Simulation summary

Compound, Space group, System, Method, Remark, Calculated energy gap [eV], measured
tetragonal SiS2, I-42d, -, HSE, -, 4.20, -
AlTi4Sb, No. 2, -, HSE, -, 0.00, -
SnCdK2S4, No. 5, +1.6% [010] uniaxial strain, RS-DDH, -, 3.59, unstrained SnCdK2S4 (monoclinic): band gap 2.2 eV
ZnNb2Hf2, No. 139, -, HISS, -, 0.00, -
SnGe2C, No. 160, -, HSE, -, 0.00, -
Cu3MgS2Te2, No. 160, -, r²SCAN, -, 0.00, -
NaK2IBr2, No. 71, -, HSE, -, 4.68, -
ZrTe2, No. 166, +2.4% [11-20] uniaxial strain, rVV10, -, 0.00, -
Cu5Au, No. 189, lattice fixed to that of AuZn5, HISS+SOC, -, 0.00, -
PbLiCsF6, No. 149, -, GGA-PBEsol, -, 3.66, -
SiWO5, No. 38, -, HSE, -, 0.00, -
Sn2Ag3Ni3, No. 187, -, HSE, -, 0.00, -
CuNiLaCa, No. 38, -1.5% [001] uniaxial strain, HSEsol, -, 0.00, -
HfZnO3, No. 148, -, LDA, -, 3.88, -
NiWTi2, No. 225, -, GGA-PBEsol, -, 0.00, -
Sn2AgAu2, No. 156, lattice fixed to that of Pd2AgSn2, HSE, -, 0.00, -
ZnPb4S4Se, No. 160, -, HSE, -, 1.00, -
IrCoLuGe2, No. 119, -1.5% (001) biaxial strain, HSE, -, 0.00, -
MoS3, P63, -, HSE, -, 0.93, -
H, No. 205, -, rVV10, "doubtful: the pseudopotential, basis or grid may have caused an error", 8.87, "H2 (solid, P63/mmc): band gap 15.0 eV (solid molecular hydrogen)"
vuorelainenite (V2MnO4), -, lattice fixed to that of ZnV2O4, TASK, -, 0.00, -
AlYO3, No. 156, -3% (0001) biaxial strain, GGA-PBEsol, -, 3.03, -
CsO4I, No. 141, -, sX-LDA, -, 5.02, -
In2O3, C2/m, -, evGW0@r2SCAN, -, 2.37, "In2O3 (cubic, Ia-3): band gap 2.8 eV"